inward diffusion of B at the N-terminated ε-TaN(10-11) surface, 1.2 B atoms/nm², from its most stable site on the surface to that up to 2.15 Å deep by r2SCAN+rVV10 on rescaled rev-vdW-DF2 geometries (remark: not checked against measurements; a lower route may have been missed; the saddle leads to a state with a displaced host atom; not the effective barrier, as the route passes a lower minimum that would trap the atom) => saddle-point energy relative to the initial site, ZPE not included 2.72 eV